DFT results

Q: What does HSE06@PBE give for SrPbF4 (R-3m)?
A: The calculated smallest valence-to-conduction band gap at the same k-point is 6.331 eV.

Task: estimate the PBE result for RuIr (P-6m2) (remark: doubtful: it includes the strain energy of another functional's geometry).
Answer: formation energy -0.02 eV/atom